DFT results

Ti6AlGa2N3 (C2/c) / DFT (PBEsol) / vL (polycrystal): 7.536 km/s / speed of sound (shear waves, polycrystal): 4.419 km/s / Debye characteristic temperature from elastic data: 623.8 K
SnV4CGe4 (I-4m2) / PBEsol+DMFT / long-time d-shell moment in the paramagnet (maximum over sites): 2.043 μB / max. d-shell μ_inst: 2.633 μB